GdTl4Te3 (I4/mcm, tetragonal); DFT-r2SCAN; net spin moment 0.93 μB/atom
NbNa2SbO6 (Imma, orthorhombic); DFT-r2SCAN; net spin moment 0.00 μB/atom
FeMnVSi (F-43m, cubic); DFT-r2SCAN; net spin moment 0.00 μB/atom
RuY6I10 (P-1, triclinic); r2SCAN+rVV10; net spin moment 0.00 μB/atom
SnAgLiF6 (Pc, monoclinic); DFT-r2SCAN; net spin moment 0.00 μB/atom
Rh3Y5 (P63/mcm, hexagonal); DFT-PBE; net spin moment 0.00 μB/atom
Fe2NaCsO4 (P21, monoclinic); DFT-r2SCAN; net spin moment 0.00 μB/atom
BaIr2Zn3 (P6/mmm); DFT-r2SCAN; net spin moment 0.00 μB/atom
PdGdLiGe (F-43m, cubic); DFT-PBE; net spin moment 0.00 μB/atom
CoMnO3 (R-3); DFT-r2SCAN; net spin moment 0.00 μB/atom; vs expt.: saturation moment per atom 0.14 μB (ilmenite, approximate, per formula unit)
Mg2SrP2 (I4/mmm, tetragonal); LAK; net spin moment 0.00 μB/atom
FePt5As (P4/mmm); DFT-r2SCAN; net spin moment 0.00 μB/atom
RbAuO (Cmcm); DFT-PBE; net spin moment 0.00 μB/atom
PdPtBr8 (I-4); r2SCAN+rVV10; net spin moment 0.00 μB/atom
AsSeI (P21/m, monoclinic); DFT-PBE; net spin moment 0.00 μB/atom
Mn2Mg5LiSe8 (I-4m2, tetragonal); DFT-r2SCAN; net spin moment 0.56 μB/atom